Computed values

When p-type carriers in Ba2InGaS5 (space group Cmc21) is calculated with HSE06 + spin-orbit coupling, the Seebeck coefficient at 600 K (doping 1e+18 per cm³) is 659 μV/K, the Seebeck coefficient at 600 K (doping 1e+19 per cm³) is 462 μV/K, the Seebeck coefficient at 600 K (doping 1e+20 per cm³) is 271 μV/K and the Seebeck coefficient at 600 K (doping 1e+21 per cm³) is 115 μV/K.
We ran r2SCAN+U on ZnW2O6 (space group Cc) and found that its nearest neighbours (W–O) is 1.83 Å and its nearest neighbours (Zn–O) is 1.93 Å.
We ran r2SCAN meta-GGA on LiAlAs2O7 (space group C2) and found that its elastic constant (C46) is 23.2 GPa.
We ran r2SCAN+rVV10 on Sn3S4 (space group C2/m) and found that its isochoric specific heat at 298 K is 0.338 J/(g K).
When MoO2F (space group Cm) is calculated with r2SCAN+U, the energy of formation is -2.20 eV per atom.
When electron transport in spinel Y2MgS4 (space group Fd-3m) is calculated with r2SCAN + spin-orbit coupling, the Seebeck coefficient at 900 K (doping 1e+18 per cm³) is -550 μV/K, the Seebeck coefficient at 900 K (doping 1e+19 per cm³) is -354 μV/K, the Seebeck coefficient at 900 K (doping 1e+20 per cm³) is -176 μV/K and the Seebeck coefficient at 900 K (doping 1e+21 per cm³) is -92 μV/K.
We ran r2SCAN meta-GGA on Pr(HCO2)3 (space group R3m) and found that its strongest Raman line is 3033 cm-1, its strongest Raman line percent of area is 23, its strongest Raman line efficiency is 89 ×10⁻⁹ per cm per sr, its total Raman efficiency is 390 ×10⁻⁹ per cm per sr and its mean electronic permittivity is 2.91.
We ran r2SCAN meta-GGA on CuScSeS (space group C2/m) and found that its rms displacement at 298 K (Se, a) is 0.081 Å, its rms displacement at 298 K (Se, b) is 0.092 Å, its rms displacement at 298 K (Se, c) is 0.086 Å, its rms displacement at 298 K (S, a) is 0.086 Å, its rms displacement at 298 K (S, b) is 0.078 Å and its rms displacement at 298 K (S, c) is 0.092 Å.